{"compound": "MoRe3S4Te4", "space_group": "R3m", "system": "Br-on-S substitution (next to 3 Re), 1 in 8", "method": "PBE", "electronic density of states near the Fermi level (within about 0.4 eV) [states/eV per atom]": 0.218}
{"compound": "GaAl2As3", "space_group": "C2/m", "system": "neutral As-on-Ga antisite defect, 30-atom cell", "method": "WC", "electronic density of states near the Fermi level (within about 0.4 eV) [states/eV per atom]": 0.404}